First-principles data

DFT-r2SCAN run on AlAuS₂ (#166) finished: lattice constant a = 3.537 Å, lattice constant c = 21.41 Å, density = 6.187 g/cm³, mean distance to the nearest neighbour = 2.325 Å